First-principles data

| Crystal | System | Method | Remark | Result |
|---|---|---|---|---|
| amorphous In-Ga-Zn-O (In:Ga:Zn = 2:1:2) | O atom (bonded to 2 In and 1 Ga; 3.22 Å from the defect) at an O vacancy (charge 0; the missing O was bonded to 1 In, 1 Ga and 1 Zn; nearest metals Ga at 1.6 Å, In at 1.6 Å, Zn at 2.0 Å, In at 3.3 Å and Zn at 3.4 Å) | DFT (r2SCAN) | not checked against measurements; a learned potential made the glass; with the core hole its sign may differ | O 1s BE shift (initial state only) vs. mean O BE of the defect-free film -0.16 eV; O 1s BE shift (initial state only, same atom, defective minus pristine) -0.14 eV |
| wurtzite-phase Ga0.67Sc0.33N(0001) film with top and bottom CoAl(110) electrodes shorted together | 8 cation layers thick, ordered alloy with zigzag minority-cation chains, CsCl-type CoAl strained to match the film, abrupt interfaces, single domain | HSE06 band edges on the r2SCAN+rVV10 line-up | this method missed its lab check; the electrode is strained by up to 6.6% | electron Schottky barrier height with polarization pointing away from the interface 1.52 eV; electron Schottky barrier height with polarization pointing toward the interface 2.32 eV; Φ_p (P pointing away from the interface) 2.81 eV; depth of the valence-band maximum below the electrode Fermi level (P toward the interface) 2.01 eV |
| In-Zn-O in the amorphous phase (In:Zn at. ratio 2:1) | O atom (bonded to 2 In and 1 Zn; to 2 In and 2 Zn without the defect; 3.03 Å from the defect) at an O vacancy (charge 0; the missing O was bonded to 3 In and 1 Zn; nearest metals In at 1.2 Å, In at 2.2 Å, In at 2.4 Å, Zn at 2.6 Å and In at 3.6 Å) | DFT (r2SCAN) | such values missed their lab check; a learned potential made the glass; it may ionize in a larger cell | ¹⁷O NMR quadrupolar coupling parameter C_Q 5.00 MHz; electric field gradient asymmetry parameter 0.86 |
| reaction Ru(C6H6)(tmm)* → Ru(tmm)* + C6H6* on Ru(0001) precovered with 3.1 tmm per nm² | 1.59 nm² cell, tmm: trimethylenemethane | optB88-vdW//rev-vdW-DF2 | the same calculation in rev-vdW-DF2 missed its lab check on clean surfaces' barriers; no saddle, and the path may rise further | E_a along the proposed path (from the adsorbed reactant) 4.78 eV; apparent barrier along the proposed path, referenced to the gas-phase reactant 4.06 eV |